When C in a 4 nm thick Ga17In19N36 layer is calculated with VASP (HSE06 on PBE+U geometries), the level above the valence edge is 0.9073 eV, the log10 of the SRH lifetime is -8.97 s and the internal quantum efficiency at 1000 A/cm² is 10.6 %.
When the barium defect in GaN is calculated with VASP (HSE06 on PBE+U geometries), the level above the valence edge is 1.312 eV, the DLTS peak temperature is 642 K, the luminescence energy is 1.50 eV and the radiative electron capture coefficient is 0.0751 10⁻¹³ cm³/s.
We ran VASP (PBE) on the cadmium defect in Al10Ga26N36 and found that its level above the valence edge is 0.5102 eV, its log10 of the hole capture coefficient is -7.36 cm³/s, its DLTS peak temperature is 262 K and its radiative electron capture coefficient is 1.52 10⁻¹³ cm³/s.
We ran VASP (PBE+U) on Sr in a 5 nm thick Ga20In16N36 layer and found that its level above the valence edge is 0.7507 eV, its barrier to electron capture is 0.219 eV, its log10 of the SRH lifetime is -7.25 s and its internal quantum efficiency at 1000 A/cm² is 39.3 %.
We ran VASP (PBE+U) on the calcium defect in AlN and found that its level above the valence edge is 1.197 eV, its barrier to hole capture is 0.219 eV, its log10 of the hole capture coefficient is -7.63 cm³/s and its DLTS peak temperature is 575 K.